Calculated properties

MnCrTi(PO4)3 [R3c], at 600 K | r²SCAN+U | median mean free path Λ of thermal energy carriers: 16 nm | median phonon group velocity (heat-carrying modes): 3.8 km/s | thermal-conductivity-weighted median phonon lifetime: 3.5 ps
AgZn2AlSe4 [#121], holes in the valence band | r²SCAN+SOC | maximum S²σ/τ at 300 K for abs(S) ≥ 100 μV/K: 10 ×10¹⁰ W/(m K² s)
Cu3AsSe2S2 [#5] | r²SCAN+SOC (remark: The undoped crystal's own electrons and holes change the coefficient by 10 μV/K or more up to 10²¹ per cm³ at 300 K, up to 10²¹ at 600 K and up to 10²¹ at 900 K, and the second set's often at heavier doping and lower temperature too. Those values hang on the overlap, and on giving electrons and holes the same relaxation time. r2SCAN can close a real gap. HSE06 gives these bands a gap of 0.21 eV) | intrinsic Seebeck coefficient along the direction of highest electrical conductivity at 300 K: 30 uV/K | intrinsic Seebeck coefficient along the direction of highest electrical conductivity at 600 K: 35 uV/K | intrinsic Seebeck coefficient along the direction of highest electrical conductivity at 900 K: 30 uV/K | intrinsic thermopower along the second most conductive direction at 300 K: 22 uV/K | intrinsic thermopower along the second most conductive direction at 600 K: 28 uV/K | intrinsic thermopower along the second most conductive direction at 900 K: 33 uV/K
GeS2 [P42/nmc] | r²SCAN and r²SCAN+rVV10 | high-frequency dielectric constant: 5.63 | ionic permittivity: 2.88 | refractive index (RI): 2.37 | birefringence magnitude: 0.229 | sub-bandgap reflectance: 0.166 | clamped-ion polarisability: 9.63 Å³ per formula unit; vs experiment: GeS2 (amorphous): refractive index = 2.2 (at 589 nm)
ZnAlBS4 [#82] | r²SCAN | frequency of the highest phonon mode: 682 1/cm | highest long-wavelength LO phonon frequency ω_LO: 681 1/cm | average phonon wavenumber: 317 1/cm | T_D derived from the average phonon frequency: 608 K | largest phonon band gap: 107 1/cm | zero-point energy: 58.9 meV atom⁻¹
CaMoN3 [#12] | r²SCAN | cell volume per atom: 14 Å^3/atom
MnV(PO4)2F2 [#2], at T = 600 K | r²SCAN+U | κ_ph: 3.4 W m-1 K-1 | lattice thermal conductivity κ_l in the absence of isotopic disorder: 3.4 W m-1 K-1 | lattice thermal conductivity including grain-boundary scattering (100 nm grains): 3.0 W m-1 K-1 | thermal diffusivity α (lattice only): 1.1 mm²/s | isochoric heat capacity per unit volume: 3.05 MJ/(m³ K) | heat-capacity-weighted anharmonic phonon linewidth as a percentage of frequency: 3.9
Li2EuSiO4 [#152], at T = 600 K | r²SCAN | κ_ph ∥ a: 1.9 W m-1 K-1 | LTC along the b-axis: 1.9 W m-1 K-1 | κ_ph ∥ c: 1.9 W m-1 K-1
SiS [#36], at T = 600 K | r²SCAN+rVV10 | median mean free path Λ of thermal energy carriers: 9.0 nm | median phonon group velocity (heat-carrying modes): 3.9 km/s | thermal-conductivity-weighted median phonon lifetime: 2.2 ps
Ta4AlC3 [P63/mmc], at 300 K | r²SCAN (remark: metallic, and in good metals electrons carry most of the heat; the lattice part leaves out scattering by electrons, so may be too high) | electronic part of the thermal conductivity at 300 K derived from the electrical resistivity via the W–F law: 15 W m-1 K-1 | κ_ph ∥ a: 50 W m-1 K-1 | LTC along the b-axis: 50 W m-1 K-1 | κ_ph ∥ c: 12 W m-1 K-1; vs experiment: thermal conductivity = 38 W/(m K) (300 K), thermal conductivity = 38.4 W/(m K) (298 K)
Cu2ZrTeSeS [#12], at T = 300 K | r²SCAN | intragrain lattice thermal conductivity along a for a grain size of 100 nm: 1.1 W m-1 K-1 | κ_L along b in a single 100 nm grain: 2.5 W m-1 K-1 | single-grain lattice thermal conductivity κ_l (c axis, 100 nm grain): 0.66 W m-1 K-1
InGa3O6 [P-1], at 300 K | r²SCAN | cubic anharmonic force as a percentage of the harmonic force at classical thermal displacements: 15 | percent 4-phonon contribution to τ⁻¹ of heat-carrying phonons: 4 | 100 × κ_C/(κ_P + κ_C): 4